Computed values

compound & space group & system & theory & remark & result \\
\hline
KCaBN2 & I-4m2, #119 & - & PET-OMAD-S (machine-learned potential) & - & lowest zone-center optical phonon frequency (negative if imaginary) 107.4 cm-1 \\
Nb2WMo9 & Immm, #71 & - & HSE06 & doubtful & NbMo3–WMo3 mixing energy (Immm endmembers as reference) -4.668 meV per atom \\
AgCuMgSnTe4 & I-4, #82 & ε_[001] = +1%, uniaxial & HSE06 & - & calculated min. direct gap 0.882 eV; strain energy per atom 0.277 meV per atom; uniaxial tensile stress (negative in compression) 0.273 GPa \\
HfTa2TiN2 & Pm, #6 & - & r2SCAN+SOC & - & heat of formation -1.23 eV atom⁻¹ \\
HfZr2SiO8 & I-42m, #121 & - & r2SCAN+D3(BJ) & doubtful: it includes the strain energy of another functional's geometry & heat of formation -3.59 eV atom⁻¹ \\
BaSn2 & Pnma & - & r²SCAN & doubtful & calculated min. direct gap 0.455 eV \\
Rb2NaAgTiSe4 & C222, #21 & - & HSE06 & doubtful: it includes the strain energy of another functional's geometry & Rb2Ag2TiSe4–Rb2Na2TiSe4 mixing energy (C222 endmembers as reference) -7.351 meV per atom \\
Li2SiSSe2 & Cmc21, #36 & same cell size and shape as Li2GeSSe2 & optB88-vdW & - & calculated min. direct gap 2.397 eV \\